Simulation summary

[phonons alone in PBEsol, at 300 K] C11b PdTi2: mean free path of electrons at 300 K = 7.9 nm
[HSE06 hybrid DFT] Sr4NaB3N6 [Im-3m, No. 229]: theoretical least direct gap = 4.00 eV
[mBJ] NbRbS2 [R3m, No. 160]: theoretical excess of the least direct gap over the band gap in mBJ = 0.31 eV
[r2SCAN+rVV10] zinc-blende beryllium telluride: energy of formation = -0.46 eV/atom
[HSE06 hybrid DFT] RbCsP2S6 [Imm2, No. 44]: energy of formation = -0.78 eV/atom
[r2SCAN meta-GGA] CdNaF3 [Cmcm, No. 63]: volume = 13.4 Å³/atom
[PBEsol with the coupling to phonons] SrPt3Ga2 [P6/mmm]: Sommerfeld coefficient γ = 4.45 mJ/(mol K²)
[r2SCAN+rVV10] CdBa2As2 [Ibam, No. 72]: density = 5.52 g/cm³, energy above competing phases = 36 meV/atom, cohesive energy = 3.51 eV/atom
[r2SCAN meta-GGA] LiMg2Ge [Fm-3m]: energy of formation = -0.13 eV/atom
[HSE06 hybrid DFT] Cu4LiBr5 [Imm2, No. 44]: theoretical least direct gap = 2.55 eV
[r2SCAN meta-GGA] Cs2BeF4 (cesium tetrafluoroberyllate) [Pnma, No. 62]: density = 4.36 g/cm³, energy above competing phases = -39 meV/atom, cohesive energy = 4.55 eV/atom
[r2SCAN+D4] Si2OCl2 [C2/m]: energy of formation = -1.47 eV/atom
[r2SCAN meta-GGA] Al3MoB8 [Cmmm, No. 65]: net moment = 0.00 μB/atom
[r2SCAN+rVV10] Ca(SCN)2 [P42/nmc]: lowest optical vibration at Γ = 70 cm⁻¹, highest vibration at Γ, with the longitudinal shift = 2113 cm⁻¹
[HSE06 hybrid DFT] GaMgLiAs2 [Fdd2, No. 43]: theoretical least direct gap = 1.78 eV
[DFT (PBEsol)] BiSb (bismuth antimonide) [Fm-3m, No. 225]: energy of formation = 0.02 eV/atom